First-principles data

- ScTiFeSi2 [C2/m]: DFT (r2SCAN) 44 component of the elastic stiffness tensor in Voigt notation 92.2 GPa, 55 component of the elastic stiffness tensor in Voigt notation 82.0 GPa, 66 component of the elastic stiffness tensor in Voigt notation 106 GPa, 15 component of the elastic stiffness tensor in Voigt notation 0.2 GPa, 25 component of the elastic stiffness tensor in Voigt notation 0.3 GPa, 35 component of the elastic stiffness tensor in Voigt notation 8.8 GPa
- Ag2Cl13 [P-1]: r2SCAN+rVV10 24 component of the elastic stiffness tensor in Voigt notation -1.0 GPa, 25 component of the elastic stiffness tensor in Voigt notation -0.2 GPa, 26 component of the elastic stiffness tensor in Voigt notation 2.7 GPa, 34 component of the elastic stiffness tensor in Voigt notation -5.7 GPa, 35 component of the elastic stiffness tensor in Voigt notation -0.9 GPa, 36 component of the elastic stiffness tensor in Voigt notation 0.7 GPa
- ScMnNiSi2 [I-4m2]: DFT (r2SCAN) 11 component of the elastic stiffness tensor in Voigt notation 197 GPa, 12 component of the elastic stiffness tensor in Voigt notation 88.5 GPa, 13 component of the elastic stiffness tensor in Voigt notation 83.6 GPa, 33 component of the elastic stiffness tensor in Voigt notation 222 GPa, 44 component of the elastic stiffness tensor in Voigt notation 75.6 GPa, 66 component of the elastic stiffness tensor in Voigt notation 65.4 GPa
- V5Ru6Ir [Immm]: DFT (r2SCAN) 44 component of the elastic stiffness tensor in Voigt notation 108 GPa, 55 component of the elastic stiffness tensor in Voigt notation 151 GPa, 66 component of the elastic stiffness tensor in Voigt notation 122 GPa
- Sr2ZnRuO5 [Cmc21]: DFT (r2SCAN) 44 component of the elastic stiffness tensor in Voigt notation 58.9 GPa, 55 component of the elastic stiffness tensor in Voigt notation 50.8 GPa, 66 component of the elastic stiffness tensor in Voigt notation 60.6 GPa
- Rb2NaGaSb2 [Ibam]: r2SCAN+rVV10 11 component of the elastic stiffness tensor in Voigt notation 35.9 GPa, 12 component of the elastic stiffness tensor in Voigt notation 14.1 GPa, 13 component of the elastic stiffness tensor in Voigt notation 7.6 GPa, 22 component of the elastic stiffness tensor in Voigt notation 33.3 GPa, 23 component of the elastic stiffness tensor in Voigt notation 12.6 GPa, 33 component of the elastic stiffness tensor in Voigt notation 46.2 GPa
- Ag2AuGeTe4 [I-42m]: r2SCAN+rVV10 11 component of the elastic stiffness tensor in Voigt notation 61.2 GPa, 12 component of the elastic stiffness tensor in Voigt notation 47.5 GPa, 13 component of the elastic stiffness tensor in Voigt notation 49.2 GPa, 33 component of the elastic stiffness tensor in Voigt notation 64.4 GPa, 44 component of the elastic stiffness tensor in Voigt notation 17.1 GPa, 66 component of the elastic stiffness tensor in Voigt notation 16.7 GPa
- ScMgPd2 [Fm-3m]: DFT (r2SCAN) 11 component of the elastic stiffness tensor in Voigt notation 141 GPa, 12 component of the elastic stiffness tensor in Voigt notation 97.8 GPa, 44 component of the elastic stiffness tensor in Voigt notation 46.5 GPa
- C14H4N4F6 [P-1]: r2SCAN+rVV10 44 component of the elastic stiffness tensor in Voigt notation 3.3 GPa, 55 component of the elastic stiffness tensor in Voigt notation 8.5 GPa, 66 component of the elastic stiffness tensor in Voigt notation 5.7 GPa, 14 component of the elastic stiffness tensor in Voigt notation -0.1 GPa, 15 component of the elastic stiffness tensor in Voigt notation -1.2 GPa, 16 component of the elastic stiffness tensor in Voigt notation 0.5 GPa
- NaGdFeH6 [F-43m]: DFT (r2SCAN) 11 component of the elastic stiffness tensor in Voigt notation 145 GPa, 12 component of the elastic stiffness tensor in Voigt notation 36.7 GPa, 44 component of the elastic stiffness tensor in Voigt notation 48.4 GPa
- MgPd5 [C2/m]: DFT (r2SCAN) 44 component of the elastic stiffness tensor in Voigt notation 43.7 GPa, 55 component of the elastic stiffness tensor in Voigt notation 47.9 GPa, 66 component of the elastic stiffness tensor in Voigt notation 58.7 GPa, 15 component of the elastic stiffness tensor in Voigt notation 21.5 GPa, 25 component of the elastic stiffness tensor in Voigt notation -20.8 GPa, 35 component of the elastic stiffness tensor in Voigt notation 0.0 GPa
- Li2Ba3V2O7Cl4 [C2/m]: DFT (r2SCAN) 46 component of the elastic stiffness tensor in Voigt notation -1.1 GPa
- C15H9ClO [P2_1]: r2SCAN+rVV10 11 component of the elastic stiffness tensor in Voigt notation 16.3 GPa, 12 component of the elastic stiffness tensor in Voigt notation 7.6 GPa, 13 component of the elastic stiffness tensor in Voigt notation 8.1 GPa, 22 component of the elastic stiffness tensor in Voigt notation 27.1 GPa, 23 component of the elastic stiffness tensor in Voigt notation 15.2 GPa, 33 component of the elastic stiffness tensor in Voigt notation 19.1 GPa
- La3BiO7 [Cmcm]: DFT (r2SCAN) 11 component of the elastic stiffness tensor in Voigt notation 198 GPa, 12 component of the elastic stiffness tensor in Voigt notation 88.6 GPa, 13 component of the elastic stiffness tensor in Voigt notation 89.0 GPa, 22 component of the elastic stiffness tensor in Voigt notation 221 GPa, 23 component of the elastic stiffness tensor in Voigt notation 107 GPa, 33 component of the elastic stiffness tensor in Voigt notation 238 GPa
- AgIn [P2_1/m]: DFT (r2SCAN) 11 component of the elastic stiffness tensor in Voigt notation 67.9 GPa, 12 component of the elastic stiffness tensor in Voigt notation 53.7 GPa, 13 component of the elastic stiffness tensor in Voigt notation 49.4 GPa, 22 component of the elastic stiffness tensor in Voigt notation 101 GPa, 23 component of the elastic stiffness tensor in Voigt notation 61.1 GPa, 33 component of the elastic stiffness tensor in Voigt notation 119 GPa
- SrFeF6 [P-1]: r2SCAN+U 11 component of the elastic stiffness tensor in Voigt notation 91.1 GPa, 12 component of the elastic stiffness tensor in Voigt notation 50.1 GPa, 13 component of the elastic stiffness tensor in Voigt notation 26.7 GPa, 22 component of the elastic stiffness tensor in Voigt notation 63.8 GPa, 23 component of the elastic stiffness tensor in Voigt notation 36.1 GPa, 33 component of the elastic stiffness tensor in Voigt notation 68.7 GPa
- RbAuTe [Pmma]: r2SCAN+rVV10 44 component of the elastic stiffness tensor in Voigt notation 5.6 GPa, 55 component of the elastic stiffness tensor in Voigt notation 18.6 GPa, 66 component of the elastic stiffness tensor in Voigt notation 10.4 GPa
- Y4Au2In5 [P2/m]: DFT (r2SCAN) 11 component of the elastic stiffness tensor in Voigt notation 121 GPa, 12 component of the elastic stiffness tensor in Voigt notation 41.9 GPa, 13 component of the elastic stiffness tensor in Voigt notation 54.5 GPa, 22 component of the elastic stiffness tensor in Voigt notation 77.5 GPa, 23 component of the elastic stiffness tensor in Voigt notation 59.5 GPa, 33 component of the elastic stiffness tensor in Voigt notation 122 GPa
- C6H4BCl3N2Se [C2/m]: r2SCAN+rVV10 44 component of the elastic stiffness tensor in Voigt notation 3.7 GPa, 55 component of the elastic stiffness tensor in Voigt notation 12.3 GPa, 66 component of the elastic stiffness tensor in Voigt notation 1.0 GPa, 15 component of the elastic stiffness tensor in Voigt notation 8.1 GPa, 25 component of the elastic stiffness tensor in Voigt notation -0.6 GPa, 35 component of the elastic stiffness tensor in Voigt notation -1.3 GPa
- Mg2Rh4In2B [I4/mmm]: DFT (r2SCAN) 11 component of the elastic stiffness tensor in Voigt notation 262 GPa, 12 component of the elastic stiffness tensor in Voigt notation 63.7 GPa, 13 component of the elastic stiffness tensor in Voigt notation 104 GPa, 33 component of the elastic stiffness tensor in Voigt notation 213 GPa, 44 component of the elastic stiffness tensor in Voigt notation 39.4 GPa, 66 component of the elastic stiffness tensor in Voigt notation 69.9 GPa
- ZrPd6Ag [P4/mmm]: DFT (r2SCAN) 11 component of the elastic stiffness tensor in Voigt notation 201 GPa, 12 component of the elastic stiffness tensor in Voigt notation 152 GPa, 13 component of the elastic stiffness tensor in Voigt notation 147 GPa, 33 component of the elastic stiffness tensor in Voigt notation 206 GPa, 44 component of the elastic stiffness tensor in Voigt notation 82.3 GPa, 66 component of the elastic stiffness tensor in Voigt notation 87.0 GPa
- arsenic oxide trifluoride [P1]: r2SCAN+rVV10 45 component of the elastic stiffness tensor in Voigt notation -1.3 GPa, 46 component of the elastic stiffness tensor in Voigt notation -2.0 GPa, 56 component of the elastic stiffness tensor in Voigt notation 1.1 GPa
- CaBi2RhO6 [P2_1/c]: DFT (r2SCAN) 11 component of the elastic stiffness tensor in Voigt notation 166 GPa, 12 component of the elastic stiffness tensor in Voigt notation 46.6 GPa, 13 component of the elastic stiffness tensor in Voigt notation 40.2 GPa, 22 component of the elastic stiffness tensor in Voigt notation 151 GPa, 23 component of the elastic stiffness tensor in Voigt notation 36.6 GPa, 33 component of the elastic stiffness tensor in Voigt notation 144 GPa
- CaMg6Ag4 [P-6m2]: DFT (r2SCAN) 11 component of the elastic stiffness tensor in Voigt notation 69.9 GPa, 12 component of the elastic stiffness tensor in Voigt notation 47.5 GPa, 13 component of the elastic stiffness tensor in Voigt notation 40.3 GPa, 33 component of the elastic stiffness tensor in Voigt notation 70.0 GPa, 44 component of the elastic stiffness tensor in Voigt notation 23.6 GPa
- SrPt2In2 [C2/m]: DFT (r2SCAN) 11 component of the elastic stiffness tensor in Voigt notation 101 GPa, 12 component of the elastic stiffness tensor in Voigt notation 52.7 GPa, 13 component of the elastic stiffness tensor in Voigt notation 54.0 GPa, 22 component of the elastic stiffness tensor in Voigt notation 113 GPa, 23 component of the elastic stiffness tensor in Voigt notation 72.2 GPa, 33 component of the elastic stiffness tensor in Voigt notation 121 GPa
- Tb2Co3Ge5 [Ibam]: DFT (r2SCAN) 44 component of the elastic stiffness tensor in Voigt notation 84.1 GPa, 55 component of the elastic stiffness tensor in Voigt notation 4.9 GPa, 66 component of the elastic stiffness tensor in Voigt notation 80.7 GPa
- AuRhSe4 [P2/m]: DFT (r2SCAN) 11 component of the elastic stiffness tensor in Voigt notation 78.8 GPa, 12 component of the elastic stiffness tensor in Voigt notation 39.3 GPa, 13 component of the elastic stiffness tensor in Voigt notation 13.3 GPa, 22 component of the elastic stiffness tensor in Voigt notation 157 GPa, 23 component of the elastic stiffness tensor in Voigt notation 33.7 GPa, 33 component of the elastic stiffness tensor in Voigt notation 88.4 GPa
- SrZnOTe [Pnma]: DFT (r2SCAN) 11 component of the elastic stiffness tensor in Voigt notation 143 GPa, 12 component of the elastic stiffness tensor in Voigt notation 20.2 GPa, 13 component of the elastic stiffness tensor in Voigt notation 27.6 GPa, 22 component of the elastic stiffness tensor in Voigt notation 95.0 GPa, 23 component of the elastic stiffness tensor in Voigt notation 44.6 GPa, 33 component of the elastic stiffness tensor in Voigt notation 59.8 GPa
- Sr2Si5N8 [Pmn2_1]: DFT (r2SCAN) 11 component of the elastic stiffness tensor in Voigt notation 364 GPa, 12 component of the elastic stiffness tensor in Voigt notation 71.4 GPa, 13 component of the elastic stiffness tensor in Voigt notation 77.7 GPa, 22 component of the elastic stiffness tensor in Voigt notation 280 GPa, 23 component of the elastic stiffness tensor in Voigt notation 129 GPa, 33 component of the elastic stiffness tensor in Voigt notation 323 GPa
- BaCu2S2 [I41/amd]: DFT (r2SCAN) 11 component of the elastic stiffness tensor in Voigt notation 72.3 GPa, 12 component of the elastic stiffness tensor in Voigt notation 13.2 GPa, 13 component of the elastic stiffness tensor in Voigt notation 29.8 GPa, 33 component of the elastic stiffness tensor in Voigt notation 95.8 GPa, 44 component of the elastic stiffness tensor in Voigt notation 7.1 GPa, 66 component of the elastic stiffness tensor in Voigt notation 6.4 GPa
- CuWO4 [P-1]: DFT (r2SCAN) 24 component of the elastic stiffness tensor in Voigt notation -8.3 GPa, 25 component of the elastic stiffness tensor in Voigt notation -6.5 GPa, 26 component of the elastic stiffness tensor in Voigt notation -60.1 GPa, 34 component of the elastic stiffness tensor in Voigt notation 4.7 GPa, 35 component of the elastic stiffness tensor in Voigt notation -9.1 GPa, 36 component of the elastic stiffness tensor in Voigt notation -27.3 GPa
- Bi3InTe6 [R3m]: r2SCAN+rVV10 11 component of the elastic stiffness tensor in Voigt notation 58.4 GPa, 12 component of the elastic stiffness tensor in Voigt notation 31.9 GPa, 13 component of the elastic stiffness tensor in Voigt notation 18.7 GPa, 33 component of the elastic stiffness tensor in Voigt notation 32.3 GPa, 44 component of the elastic stiffness tensor in Voigt notation 7.2 GPa, 14 component of the elastic stiffness tensor in Voigt notation -2.6 GPa